Computed values

one Al atom adsorbed on suspended graphene with an SW(55-77) defect
functional: RPBE on r2SCAN+rVV10 geometries
remark: not checked against measurements
barrier to cross the sheet from its landing position: 4.42 eV